Computed values

compound & case & functional & remark & C_Q(¹⁷O) [MHz] \\
\hline
amorphous InGaZnO$_{4}$ (a-InGaZnO$_{4}$) & O atom (bonded to 2 In, 1 Ga and 1 Zn; 3.08 Å from the defect) at an O vacancy (charge 0; the missing O was bonded to 1 In, 1 Ga and 1 Zn; nearest metals In at 1.4 Å, Ga at 1.6 Å, Zn at 2.3 Å, Zn at 2.8 Å and Zn at 3.0 Å) & LAK on r2SCAN geometries & such values missed their lab check; a learned potential made the glass & 2.76 \\